Computed values

RbScSe2O6 (P63mc), Cl substituting for O (4-fold site), 1 in 24 by r2SCAN → energy of substitution 1.68 eV
(010) Ba5SnS6 surface (C2/m, monoclinic), 6.6 Å film by LDA → CBM depth below vacuum 2.32 eV
CaRhFeAsP (C2, monoclinic) by LDA → density of states within about 0.4 eV of the Fermi energy 0.621 states/eV per atom
Ba2SrCaS4 (Cmmm, orthorhombic) by PET-OMat-S (machine-learned potential) → cell volume per atom 30.0 Å^3/atom
La6AlCrO2 (Fm-3m, cubic) by MACE-MPA-0 (machine-learned potential) → cell volume per atom 25.9 Å^3/atom
(010) La6P5S surface (C2/m, monoclinic), 18.9 Å film by MACE-MPA-0 (machine-learned potential) → surface energy γ 1.29 J m⁻²
Ti5RuFe4 (P4/mmm), Hf substituting for Ti (site 1 of 3), 1 in 20 by r2SCAN+rVV10 → energy of substitution 0.43 eV
Sr2Pd4As3 (I-4m2, tetragonal) by PET-OMAD-S (machine-learned potential) → bulk modulus B0 92 GPa
AuNiBi (F-43m), neutral Au-on-Bi antisite, 24-atom cell by r2SCAN → mean radial shift ⟨Δr⟩ of the defect's first neighbours (negative if inward) 0.009 angstrom, displacement d_max of the most displaced host atom 0.114 angstrom
ZrSe2 (zirconium diselenide) (R-3m, rhombohedral) by HSE06+D3 → cell volume per atom 26.7 Å^3/atom
ordered Sn0.5Ge0.5 (R3m, rhombohedral), neutral vacant germanium site (site 1 of 4), 32-atom cell by SOGGA → density of states within about 0.4 eV of the Fermi energy 0.188 states/eV per atom
Sc4Sb3Se (Pmm2, orthorhombic), neutral vacant selenium site, 32-atom cell by SOGGA → density of states within about 0.4 eV of the Fermi energy 0.487 states/eV per atom
Ba2LaCu5S6 (C2/m, monoclinic), antimony replacing sulfur (3-fold site), 1 in 12 by HSE06 (remark: doubtful: it includes the strain energy of another functional's geometry) → energy of substitution 2.57 eV
Zr2MnPt9 (P4/mmm), neutral N interstitial, 24-atom cell by r2SCAN+rVV10 → density of states within about 0.4 eV of the Fermi energy 0.388 states/eV per atom, spin polarisation in the vicinity of the Fermi level 0.20 %, cell spin magnetic moment 9.101 Bohr magnetons
Sc3CoCu2 (P4/mmm, tetragonal) by r2SCAN+rVV10 (remark: doubtful: it includes the strain energy of another functional's geometry) → formation energy per atom -0.30 eV/atom
Ta6W5Al (C2/m, monoclinic), neutral vacant tantalum site (next to 1 Al, 6 Ta and 7 W), 24-atom cell by HSE06 → density of states within about 0.4 eV of the Fermi energy 0.625 states/eV per atom